Computed values

V_O with added N near the a-HfO₂/a-SiO₂ interface (d_int = 1.2 Å (in a-HfO₂, from interface #1)) was studied in HSE (remark: one site in one model; a nearby site is lower; a lower state of another sort isn't counted; a lower structure may be missing; not checked against measurements), where its energy required to remove the N atom to a free atom, with the Fermi level at midgap of amorphous HfO₂ equals 4.60 eV. Within HSE, an O vacancy with added N near the interface of amorphous ZrO2 on amorphous Al2O3 (0.1 Å into the amorphous Al2O3 from interface 1) (remark: one site in one model; the defect moves or rebonds away from this site; a lower structure may be missing; an unsure charge correction; its depth differs with its charge; not checked against measurements) is found to have an energy released on binding a free N atom, with the Fermi level at the valence-band maximum of amorphous ZrO₂ of 7.00 eV.